r²SCAN+rVV10 gives O3 adsorbed on amorphous SiO2 with 2.1 OSiMe3 and 2.1 OH per nm² (coverage 0.69 per nm², intact) (remark: one small patch, and a learned potential made the glass; the surface is metastable, as it has a lower form; at best metastable, as a reacted form is lower in r2SCAN+rVV10) a shortest nonbonded O···H distance between adsorbate O and surface H of 2.20 Å and a largest change in O-O bond length on adsorption of 0.003 Å.

r²SCAN+rVV10 gives the reaction O-H* + HfCp2Me2 → O-Hf(C5H5)2Me* + CH4 (HfCp2Me2 = bis(cyclopentadienyl)dimethylhafnium) on amorphous Al2O3 with 7.2 OH/nm² (1.11 nm² cell) (remark: one patch of a glass that a learned potential made; the slab has a lower form) a bond distance of the new Hf-O bond in the final state of 1.91 Å.

PBE0-D3(BJ) gives the gas-phase reaction Ti(SiH3)Cl3 → Ti(SiH3)Cl2 + Cl a Ti-Cl internuclear distance to the outgoing ligand in the undissociated reactant of 2.169 Å, a Σ(Wiberg-Mayer bond orders) to the leaving ligand of 1.04, a relaxed force constant of the dissociating bond of 259 N/m, a net Bader charge on the leaving group in the reactant of -0.56 e and an electronic dissociation energy to frozen fragments of 439 kJ mol⁻¹.

transition-state theory on rev-vdW-DF2//r²SCAN+rVV10 predicts that the reaction O-H* + RuCp2 → O-Ru(C5H5)* + CpH (RuCp2 = bis(cyclopentadienyl)ruthenium) on W native oxide, modeled as a-WO3 with 4.1 OH/nm² (1.46 nm² cell, gas at 10 Pa) (remark: this method missed its lab check on sticking probabilities; an approximate top, which may be no true saddle; one patch of a glass that a learned potential made; with estimated vibrations) has an Arrhenius activation energy referenced to the adsorbed state at 250 °C of 1.08 eV, a log10 of the surface reaction rate constant relative to the adsorbed state, k in s⁻¹, T = 250 °C of 2.7, a log10 of the backward rate constant (s⁻¹) at 250 °C of 12.0 and a log10 of the reaction probability per impingement at T = 250 °C of -7.1.

r²SCAN+rVV10 on rescaled rev-vdW-DF2 geometries predicts that Ag substituting for one Ru atom at a depth of 2.2 Å in Ru/Si-terminated RuSi(110) (CsCl structure) (remark: the same calculation in rev-vdW-DF2 missed its lab check on pure metals; reference state: run without spin, though it may be magnetic) has an energy of the impurity at this site relative to the same kind of site 4.2 Å deep (negative means more stable here) of -0.73 eV.

collision-limit rate theory on ωB97M-V//ωB97X-D3(BJ) predicts that the gas-phase reaction HfCl4 + Si(NH2)(OSiH3)3 → Hf(NHSi(OSiH3)3)Cl3 + HCl (second reactant: a molecular model of an amino group on oxide; surface modeled: silicon oxynitride) (remark: not checked against measurements; no saddle was found, and the real rate may be far lower; the pair has a much lower bound form, so the molecule may stay on the site instead; the new group bends back onto the metal, which a surface may not allow; a second search found a slower path, over a saddle) has an upper bound on log10(reaction probability per collision) at 100 °C (high-pressure limit) of -5.5, an upper bound on log10(reaction probability per collision) at 200 °C (high-pressure limit) of -4.9, an upper bound on log10(reaction probability per collision) at 300 °C (high-pressure limit) of -4.5 and an upper bound on log10(reaction probability per collision) at 400 °C (high-pressure limit) of -4.3.

harmonic transition-state theory on r²SCAN+rVV10//rev-vdW-DF2 gives the decomposition of adsorbed SiBr2Cl2 to adsorbed SiBrCl2 and adsorbed Br on the silicon-terminated (10-11) face of hexagonal MoSi2 (remark: the same calculation in rev-vdW-DF2 missed its lab check on barriers; the surface itself rearranges) a lg(k_fwd/s⁻¹) at 200 °C of 5.0, a lg(k_fwd/s⁻¹) at 300 °C of 6.3, a lg(k_fwd/s⁻¹) at 400 °C of 7.3, a log10 of the site-normalized backward rate constant in s⁻¹ at unit coverages, 300 °C of -2.4 and a base-10 logarithm of the reactive sticking coefficient at 300 °C of -6.5.

r²SCAN+rVV10 predicts that TaF5 on fluorinated monoclinic HfO2(-111) with 18.3 F/nm² (coverage 0.76 per nm², intact) (remark: the surface is metastable, as it has a lower form; a bond of the surface opens) has a surface preparation energy (distortion to the adsorption geometry) of 2.73 eV, an energy cost of distorting the adsorbate from its free geometry to its adsorbed geometry of 1.36 eV, an interaction energy of the strained adsorbate and surface in the distortion/interaction analysis of -5.65 eV, a ΔEc,nl on adsorption (nonlocal dispersion term) of -0.46 eV, a ZPE change on adsorption of 0.04 eV and a highest harmonic vibrational frequency of the adsorbate of 753 cm-1.